- ZnIn2SnO6 (space group Ibca): r²SCAN bulk modulus 166 GPa
- Zr4AuIn3 (space group P4/mmm): r²SCAN+rVV10 bulk modulus 111 GPa